According to HSE06, the Ba2O6ReSr (010) surface in C2/m (6.0 Å film) (remark: doubtful: it includes the strain energy of another functional's geometry) has a surface energy per unit area of 0.72 J m-2.
According to PET-OMat-S (machine-learned potential), SrNi5P2 in Immm has a Voigt–Reuss–Hill shear modulus of 57.36 GPa, a Hill-averaged Young's modulus of 146.8 GPa, a Voigt-Reuss-Hill Poisson ratio ν_VRH of 0.279, a v_L (polycrystal) of 5.315 km/s, an isotropic aggregate V_S of 2.942 km/s and an elastic-constant Debye temperature T_D of 406.1 K.
At the HSE06 level, the Cd4SeTe4Zn (100) surface in I-4m2 (4.5 Å film) shows a calculated VBM–CBM gap of 2.57 eV.
According to r²SCAN, the B2 CaHg (110) surface (13.1 Å film) has a N(E) within ~0.2 eV of E_F of 0.549 states/eV per atom.
At the optPBE-vdW level, the (11-20) surface of PtNi2Cu3 in P3m1 (7.8 Å film) (remark: doubtful: it includes the strain energy of another functional's geometry) shows a surface energy per unit area of 1.84 J m-2.
According to r²SCAN, Zr substituting for Y (next to 4 P) in Y4AsP2 in P21/m (1 in 16) has an energy of substitution of 1.07 eV.
At the optB88-vdW level, the F6PdSr (11-20) surface in R-3m (7.3 Å film) (remark: doubtful: it includes the strain energy of another functional's geometry) shows a surface energy per unit area of 0.37 J m-2.
At the r2SCAN+rVV10 level, In substituting for Pb in BaPbHf2O6 in Amm2 (1 in 4) (remark: doubtful) shows a calculated largest eigenvalue gap in the neighborhood of the Fermi level of 1.621 eV.
According to r2SCAN+rVV10, the Al3CoSc3Sn2 (10-10) surface in P-62m (18.0 Å film) has a N(E) within ~0.2 eV of E_F of 0.380 states/eV per atom.
According to r²SCAN, the CuLa2Si2Zn (11-20) surface in P-6m2 (8.3 Å film) has a mean nearest-neighbour (NN) spacing of 2.588 angstrom, a film thickness t from the outermost nuclear positions of 6.283 angstrom and a shortest interatomic contact of 2.330 angstrom.
At the PBEsol level, H4K3NaS4 in P1 shows an average distance from Na to its 8 nearest neighbors of 3.028 angstrom.
According to PBEsol, a Pb dopant on an Ir site (Pb_{Ir}) in Al2CuIr in Cmme (1 in 8) has a N(E) within ~0.4 eV of E_F of 0.280 states/eV per atom.
According to LDA, the AuNb4 (100) surface in C2/m (6.7 Å film) has a calculated VBM–CBM gap of 0.00 eV.
According to EAM (force field), Co3Cu3Ni in Imm2 has a Voigt–Reuss–Hill shear modulus of 61.63 GPa, a Hill-averaged Young's modulus of 161.2 GPa, a Voigt-Reuss-Hill Poisson ratio ν_VRH of 0.308, a v_L (polycrystal) of 5.008 km/s, an isotropic aggregate V_S of 2.638 km/s and an elastic-constant Debye temperature T_D of 390.0 K.
At the r²SCAN level, the HfN5Ti2V2 (110) surface in I4/mmm (8.5 Å film) shows a work function Φ of 2.77 eV.
According to PBEsol, the (010) surface of KAsF6 (potassium hexafluoroarsenate) in C2/m (11.5 Å film) has a VBM depth below vacuum of 9.50 eV.
At the PBEsol level, Nb2Te3 in C2/m shows an atomic volume of 23.5 A^3/atom.
At the PBEsol level, a Cd dopant on a Ge site (Cd_{Ge}) (site 2 of 3) in wollastonite-type calcium metagermanate (1 in 6) (remark: doubtful: two programs disagree under PBEsol) shows a maximum spin magnetic moment on a single atom of 0.555 Bohr magnetons.
At the rVV10 level, a 2D sheet of Ga2I6Sn in R3 (1 layer) shows an electron affinity χ of 4.11 eV.
According to HSE06, the (11-20) surface of AgAuPdSn in P3m1 (4.6 Å film) has a calculated VBM–CBM gap of 0.00 eV.
According to PBEsol, neutral La on the Pt site (La_{Pt}) (site 2 of 3) in AlLa2Pt4Zn3 in P-4m2 (30-atom cell, from the pure elements) has a defect formation energy of 2.11 eV.
At the LDA level, a P dopant on a S site (P_{S}) (site 3 of 7) in Mo3S7SeTa in P3m1 (1 in 28) shows a N(E) within ~0.4 eV of E_F of 0.191 states/eV per atom.
At the r²SCAN level, AgMgPdZn in Pmmm shows a B_0 of 105 GPa.
According to HISS, the (100) surface of K3H2F in Immm (3.9 Å film) has a VBM depth below vacuum of 4.62 eV.